Calculated properties

Compound, Symmetry, Case, Theory, Remark, Surface energy [J/m2]
Al3 La3 Rh1 Sn2, "P6̄2m, #189", "(101̄0) surface, 6.4 Å thick layer", rev-vdW-DF2, doubtful: it includes the strain energy of another functional's geometry, 0.96
Ca1 Pt1 Zn3, "Cmcm, #63", "(110) surface, 20.5 Å thick layer", r2SCAN+SOC, doubtful: it includes the strain energy of another functional's geometry, 1.05
Ge2 Pd7 Sn1, "I4/mmm, #139", "(100) surface, 4.0 Å thick layer", hybrid DFT (HSE06), doubtful: it includes the strain energy of another functional's geometry, 1.25
Be2 Hg1 Te4 Zn1, "P3m1, #156", "(112̄0) surface, 8.3 Å thick layer", HISS, doubtful: it includes the strain energy of another functional's geometry, 0.16
Co2Sn3, P63/mmc, "(0001) surface, 18.9 Å film", SevenNet-l3i5 (machine-learned potential), -, 0.71
B2 C1 Rh2 Th1, "I4/mmm, #139", "(100) surface, 5.8 Å thick layer", DFT (r2SCAN), -, 2.33
Ge2 Sr1 Zn2, "P4/nmm, #129", "(100) surface, 8.7 Å thick layer", MS-B86bl, doubtful: it includes the strain energy of another functional's geometry, 0.71
TiNb5Mo6, Immm, "(001) surface, 6.8 Å film", DFT (r2SCAN), -, 2.75
Na1 Po1 Se2, "I4₁/amd, #141", "(110) surface, 8.4 Å thick layer", AM05, doubtful: it includes the strain energy of another functional's geometry, 0.33
F1 Fe1 O3 Te1, "P2₁/c, #14", "(001) surface, 6.2 Å thick layer", PET-OMat-S (machine-learned potential), not the ground state, 0.89
Ca3 Sn1, "P6₃/mmc, #194", "(0001) surface, 5.6 Å thick layer", PET-MAD-S 1.6 (machine-learned potential), -, 0.70
Gd1 Pd2 Si1, "Pnma, #62", "(100) surface, 11.0 Å thick layer", DFT (r2SCAN), -, 1.66
Au1 Ca4 Pt1, "P4/mmm, #123", "(101) surface, 4.0 Å thick layer", hybrid DFT (HSE06), doubtful: it includes the strain energy of another functional's geometry, 0.49
Bi2 Pd1 Y6, "P6̄2m, #189", "(101̄0) surface, 21.7 Å thick layer", PET-MAD-S 1.6 (machine-learned potential), -, 0.91
Mn2 Pt5 Zn1, "Pbam, #55", "(100) surface, 5.4 Å thick layer", DFT (r2SCAN), -, 2.06
Ga2 Mg1 Pt2 Zn2, "R3̄m, #166", "(112̄0) surface, 8.6 Å thick layer", hybrid DFT (HSE06), doubtful: it includes the strain energy of another functional's geometry, 1.17
As2 Ba1 La1 Ni2, "P3̄m1, #164", "(112̄0) surface, 6.2 Å thick layer", HSEsol, doubtful: it includes the strain energy of another functional's geometry, 1.19
Rh2 Ta1, "I4₁/amd, #141", "(001) surface, 12.0 Å thick layer", optB86b-vdW, doubtful: it includes the strain energy of another functional's geometry, 2.97
Ba1 C1 F1, "C2/m, #12", "(010) surface, 6.5 Å thick layer", r2SCAN+rVV10, -, 0.67
Cu2 Se1 Sn1 Te3 Zn1, "Cm, #8", "(010) surface, 12.7 Å thick layer", DFT (LDA), doubtful: it includes the strain energy of another functional's geometry, 0.62
Fe2CoNi4, R3m, "(11-20) surface, 6.2 Å film", DFT (r2SCAN), -, 2.39
Se4 Ti3, "C2/m, #12", "(110) surface, 6.7 Å thick layer", optB88-vdW, doubtful: it includes the strain energy of another functional's geometry, 0.91
La1 Ni1 Rh1 Sb1 Sn1, "P4/nmm, #129", "(100) surface, 4.4 Å thick layer", hybrid DFT (HSE06), doubtful: it includes the strain energy of another functional's geometry, 1.02
Ni2 Si2 Ti1, "P4/nmm, #129", "(100) surface, 5.4 Å thick layer", MACE-MPA-0 (machine-learned potential), -, 1.89
Al3 Cu1 Y2, "P6₃/mmc, #194", "(101̄0) surface, 14.3 Å thick layer", DFT (PBEsol), -, 1.39
Ti3Nb, Amm2, "(010) surface, 9.5 Å film", hybrid DFT (HSE06), doubtful: it includes the strain energy of another functional's geometry, 1.90
Al1 Cu2 Pt1, "F4̄3m, #216", "(110) surface, 8.4 Å thick layer", HSE12s, doubtful: it includes the strain energy of another functional's geometry, 1.42
HfO2, C2/m, "(110) surface, 8.9 Å film", TM, doubtful: it includes the strain energy of another functional's geometry, 0.97
Br1 Cs1 O4, "I4₁/amd, #141", "(001) surface, 7.4 Å thick layer", DFT (r2SCAN), -, 0.11
Ge1 Sc5 Te4, "I4/m, #87", "(100) surface, 13.7 Å thick layer", hybrid DFT (HSE06), doubtful: it includes the strain energy of another functional's geometry, 0.82
Ga2 La1 Si2, "P3̄m1, #164", "(112̄0) surface, 12.8 Å thick layer", DFT (PBEsol), -, 0.98
HfTiV2N4, R3m, "(11-20) surface, 4.5 Å film", DFT (r2SCAN), -, 2.59